Simulation summary

With ωB97M-V/C-PCM//B3LYP-D4, we obtain for Y-O bond breaking by OH⁻(aq) in Y2O3 modeled as an Y(OH)F(H2O)-OY(OH)2(H2O) cluster (3 further explicit waters, etchant at 1 mol/L, hydrolysis) (remark: this method missed its lab check; includes the metal's uptake of water; the metal may hold too few waters; forms with a further bridge, which can be much lower, were left out) a relative Gibbs free energy of the Y–O cleavage TS at 25 °C (separated reactants = 0) of -125.8 kJ mol⁻¹ and a Gibbs free energy of the product complex relative to the separated reactants at 25 °C of -123.9 kJ mol⁻¹.

With HSE06, we obtain for an O vacancy with added N near the interface of SiO2 on the polar faces of Al0.25Ga0.75N (1.0 Å into the amorphous SiO2 from interface 1, the metal face, (0001), of Al0.25Ga0.75N against SiO2) (remark: one site in one model; shallow levels aren't counted) a stable charge state at the VBM of Al0.25Ga0.75N of 2 e and a stable charge q at the Al0.25Ga0.75N conduction-band edge Fermi level position of -1 e.

With r²SCAN+rVV10, we obtain for the reaction La-O + HCl → La-Cl + H-O of one molecule with one La-O bond in glassy La2O3 (mean over 3 typical bonds) (remark: this method missed its lab check on reaction energies; a learned potential made the glass; the search is unsure in glasses with a metal; at some sites the attacked bond doesn't fully break; at some sites it includes a lasting rearrangement of the glass) a net reaction energy E_rxn (reference: molecule in vacuum and empty glass matrix, negative values favorable) of -1.66 eV.

With RPBE on rescaled r²SCAN geometries, we obtain for a freestanding 1.69-nm-thick (111)-oriented thin film of HfN [Fm-3m, #225] (13 atomic layers, both faces Hf-terminated, 300 K, current along [10-1]) (remark: not checked against measurements; functionals differ widely on its moments; another spin state competes) a width-normalised Sharvin conductance GSh/W of 14.1 G₀/nm, a conductance per unit cross-section in the ballistic limit of 0.639 ×10¹⁵ S/m², a specific ballistic conductance (G/A) divided by its bulk value of 0.565, a CRTA conductivity divided by the bulk value at identical τ of 0.292 and a G↑/(G↑ + G↓) in the ballistic limit (↑ = majority spin) of 44 %.

With DD-PBE0 on HSE06 geometries, we obtain for a defect pair of aluminum replacing tin and aluminum replacing tin in rutile SnO2 [P42/mnm, #136] (charge -1, spin 1/2, about Cs symmetry, nucleus: Sn with 6 O at 2.04 to 2.21 Å, 2.21 Å from the atom with the most spin) (remark: the isotropic part lacks core polarization) an isotropic component of the tin-119 hyperfine tensor of 138 MHz and a ¹¹⁹Sn dipolar hyperfine coupling T (A∥ = a_iso + 2T) of 7.70 MHz.

Calculations on a defect pair of hafnium replacing aluminum and an oxygen self-interstitial in sapphire (Al2O3) (in its lowest form at each charge) with r2SCAN (remark: not checked against measurements) yield a relaxation volume for q = -1, EF at the VBM of 18.4 Å^3, a defect relaxation volume in charge state -1 at EF = E_CBM of 10.4 Å^3, a change in formation energy per unit tensile biaxial strain in the (001) plane for charge state -1 with the Fermi level at the valence band maximum of -567 meV/%, a minimum ∂E_form/∂ε over orientations, uniaxial tension along [100] with lateral relaxation, charge state -1, Fermi level at Ev of -251 meV/% and a maximum strain derivative of the defect formation energy over orientations, uniaxial tension along [100], charge state -1, Fermi level at the VBM of -166 meV/%.

Calculations on a defect pair of manganese replacing gallium and phosphorus replacing nitrogen in GaN (in its lowest form at each charge) with HSE06 (remark: not checked against measurements) yield a (+1/0) thermodynamic transition level above the valence band edge of 1.10 eV, a ∂(ε(+1/0) − E_VBM)/∂P of 10 meV/GPa and a pressure dependence of the (+1/0) level depth below EC, d(EC − ET)/dP of 28 meV/GPa.

With LAK on r²SCAN geometries, we obtain for an O atom (bonded to 1 Ga and 2 Zn; 1.67 Å from the defect) at interstitial H (charge +1; as a hydroxyl; nearest metals Zn at 2.5 Å, Ga at 2.5 Å, Zn at 2.5 Å, Zn at 2.6 Å and Zn at 2.7 Å) in amorphous Ga-Zn oxide (Ga:Zn = 1:5) (remark: such values missed their lab check; a learned potential made the glass) a ¹⁷O quadrupole coupling C_Q (eQV_zz/h) of 4.09 MHz.

With ωB97M-V/SMD//B3LYP-D4, we obtain for the aqueous cleavage of the Si-O bond of Si(CH3)2-O in the ring Si(CH3)2O(SiH2O)3 (a cluster model of a low-k organosilicate) by water (3 further explicit waters, in pure water, direct path with no adduct) (remark: this method missed its lab check) an activation free energy at 25 °C (largest rise from the reactants or any earlier minimum) of 130.7 kJ mol⁻¹ and a lg(k/s⁻¹) per bond from Eyring theory in pure H2O at 25 °C of -10.1.

Calculations on the reaction Pb(py)* + pyridine(g) → Pb(py)2* (py = pyridine) at a top Pb atom (originally bonded to 7 F) on β-PbF2 (111) surface (1.35 nm² cell) with rev-vdW-DF2//r²SCAN+rVV10 (remark: not checked against measurements; a state may be metastable; crowded by its periodic images) yield a reaction energy of the ligand's uptake of -0.16 eV.

With binary-encounter-Bethe (BEB) theory on G0W0 levels//ωB97X-D3(BJ), we obtain for gaseous InFCl (name: chlorofluoroindium) (remark: not checked against measurements) an electron-impact ionisation rate coefficient for Maxwellian electrons at kT = 2 eV of 1.8e-16 m³/s, an electron-impact ionisation rate coefficient for Maxwellian electrons at kT = 3 eV of 1.6e-15 m³/s, an electron-impact ionisation rate coefficient for Maxwellian electrons at kT = 5 eV of 1.1e-14 m³/s and an electron-impact ionisation rate coefficient for Maxwellian electrons at kT = 10 eV of 5.7e-14 m³/s.

Calculations on the removal of one surface atom as SiF4(g) on α-quartz SiO2(0001) with 9.7 F per nm², after replacing 1.4 O per nm² by 2 F each (1.44 nm² cell) with HSE06//r²SCAN+rVV10 (remark: not checked against measurements; an upper bound) yield a removal energy of the most easily removed site found, with surface species providing any ligands of 1.46 eV.

Calculations on the surface reaction HCOOH_ads → COOH_ads + H_ads on Mo(110) with 1.7 × 10¹⁴ cm⁻² of preadsorbed C6H6 (1.75 nm² cell) with optB88-vdW//rev-vdW-DF2 (remark: the same calculation in rev-vdW-DF2 missed its lab check on clean surfaces' barriers; the barrier may be too high, as the path starts above the reactants' lowest state; the clean surface's cell may differ in width) yield a change in transition-state energy from the clean surface, with both energies relative to the gas of -0.08 eV.

Calculations on a defect pair of tin replacing hafnium and yttrium replacing hafnium in monoclinic HfO2 [P21/c, #14] (charge +1, spin 1, about C1 symmetry, nucleus: O with 1 Sn at 2.01 Å, 1 Hf at 2.10 Å, 1 O at 2.25 Å and 1 Y at 2.38 Å, 3.02 Å from the atom with the most spin) with DD-PBE0 on HSE06 geometries yield an isotropic hyperfine parameter a for ¹⁷O of -19.5 MHz, a ¹⁷O anisotropic hfi parameter (A∥ − a)/2 of -27.7 MHz, a ¹⁷O NQCC of 6.15 MHz and a Voronoi atomic spin population ρ of 0.349 electrons.

With r2SCAN, we obtain for a Zn atom (bonded to 4 O; 3.63 Å from the defect) at an O vacancy holding one H (charge -1; as H on metal; the missing O was bonded to 2 In, 1 Ga and 1 Zn; nearest metals Zn at 2.0 Å, Ga at 2.1 Å, In at 2.3 Å, In at 2.5 Å and In at 3.2 Å) in In-Ga-Zn oxide (amorphous, 3:1:1 metal atomic ratio) (remark: such values missed their lab check; a learned potential made the glass; it may ionize in a larger cell; metals trap two of the electrons, and in HSE06 such forms are almost never as stable as charge +1) a C_Q(⁶⁷Zn) of -29.2 MHz and an asymmetry ηQ of the quadrupole coupling tensor of 0.50.

Calculations on a Ga atom (bonded to 4 O at 1.84 to 1.87 Å) in a-Ga-Zn-O (cation ratio Ga:Zn = 5:1) (defect-free, quenched sample 4) with HSE06 on r²SCAN geometries (remark: such values missed their lab check; a learned potential made the glass) yield a C_Q (e²qQ/h) of ⁷¹Ga of 15.1 MHz.

With HSE06 on r²SCAN geometries, we obtain for an O atom (bonded to 3 In; 3.15 Å from the defect) at an O vacancy (charge 0; the missing O was bonded to 2 In and 2 Zn; nearest metals In at 1.6 Å, Zn at 1.9 Å, In at 2.2 Å, Zn at 2.7 Å and In at 3.8 Å) in a-In-Zn-O (cation ratio In:Zn = 5:1) (remark: such values missed their lab check; a learned potential made the glass; it may ionize in a larger cell) a ¹⁷O quadrupole coupling C_Q (eQV_zz/h) of 2.99 MHz.

Calculations on a surface Zr atom (bonded to 6 O, and to O of the adsorbate; 1.5 Å below the adsorbate-free surface's top heavy atom) beside intact adsorbed EtCOOH on ZrO2(-111) (monoclinic, hydroxylated, bridging OH at 4.5 nm⁻²) (coverage 0.75 per nm²) with PBEsol ΔSCF on r²SCAN+rVV10 geometries (remark: its lab check passed, but had no case like this; at best metastable, as a reacted form is lower; a bond of the surface opens; less sure for a transition metal in a compound) yield a Zr 3d5/2 chemical shift referenced to the substrate's own Zr 3d5/2 line of 0.10 eV.

With DD-r²SCAN + one-dimensional multiphonon theory with HSE06 coupling, we obtain for a missing titanium atom in rutile (TiO2) (net spin 1 μB at charge -3 and 0 μB at charge -4) (remark: one charge is never the lowest (negative U); depends on the cell's size; such values missed their lab check badly, and real capture can be far faster) an electron-capture cross section of the -3 charge state at room temperature, direct multiphonon process of 4.5e-21 cm².

With r2SCAN, we obtain for a Ga atom (bonded to 5 O; 3.81 Å from the defect) at an O vacancy (charge 0; the missing O was bonded to 3 Ga; nearest metals Ga at 1.4 Å, Ga at 1.9 Å, Ga at 2.3 Å, In at 3.4 Å and Ga at 3.7 Å) in a-In-Ga-O (cation ratio In:Ga = 1:1) (remark: not checked against measurements; a learned potential made the glass; with the core hole its sign may differ) an initial-state gallium 1s core-electron binding energy minus its mean value in the film without defects of -0.17 eV and an initial-state Ga 1s core-level binding energy shift relative to the same atom in the defect-free structure of 0.06 eV.

Calculations on an O atom (bonded to 1 In and 2 Zn; 3.01 Å from the defect) at an O vacancy (charge 0; the missing O was bonded to 1 In, 1 Ga and 2 Zn; nearest metals Ga at 1.6 Å, Zn at 1.7 Å, In at 2.1 Å, Zn at 2.6 Å and Ga at 3.3 Å) in In-Ga-Zn oxide (amorphous, 1:1:4 metal atomic ratio) with LAK on r²SCAN geometries (remark: such values missed their lab check; a learned potential made the glass) yield a ¹⁷O quadrupole coupling C_Q (eQV_zz/h) of 5.01 MHz.

Calculations on Cl_O in a-InGaZnO4 (Fermi level at the conduction band minimum, against ½Cl2 and ½O2) with DD-PBE0 (remark: a learned potential made the glass; not checked against measurements) yield a SD of E_form over sites (charge state +1) of 0.68 eV.

Calculations on Pd/Ta(100) (single adatom) with transition-state theory on PBEsol with r²SCAN+rVV10's prefactor (remark: the same calculation in r2SCAN+rVV10 missed its lab check on barriers) yield a per-path rate constant for hopping in the lowest-barrier direction at 25 °C of 6.1e-09 s⁻¹, a per-path rate constant for hopping in the lowest-barrier direction at 100 °C of 8.4e-05 s⁻¹, a per-path rate constant for hopping in the lowest-barrier direction at 250 °C of 4.4 s⁻¹ and a per-path rate constant for hopping in the lowest-barrier direction at 400 °C of 1800 s⁻¹.

Calculations on the reaction Rh(MeCp)(chd)* → Rh(cyclo[CH2CHCHCHCHCH])(MeCp)* + H* on Rh(211) precovered with 7.3 CO per nm² (1.78 nm² cell, chd: 1,3-cyclohexadiene) with rev-vdW-DF2 (remark: this method missed its lab check on clean surfaces' barriers; the barrier may be too low, as DFT didn't follow the whole path) yield an energy barrier for the surface reaction from the adsorbed initial state of 0.67 eV and an apparent activation barrier, referenced to the gas-phase reactant of -1.71 eV.